Calculations on Mg3Ni3PdO8 in R-3m with HSE06 yield an electronic permittivity of 4.18, a refractive index of 2.04, a birefringence of 0.129, a reflectance below the gap of 0.118 and an electronic polarisability of 18.3 Å³ per formula unit.